First-principles data

MACE-MPA-0 (machine-learned potential) gives CoIr5 [No. 123] an energy of formation of 0.0 eV/atom.